Q: What does r2SCAN meta-GGA give for Y4In3Ga (P4/mmm)?
A: The Y 4d PDOS at E_F (states/eV/Y atom) is 0.61, the In 5s PDOS at E_F (states/eV/In atom) is 0.055, the In 5p PDOS at E_F (states/eV/In atom) is 0.19, the Ga 4s PDOS at E_F (states/eV/Ga atom) is 0.075 and the Ga 4p PDOS at E_F (states/eV/Ga atom) is 0.24.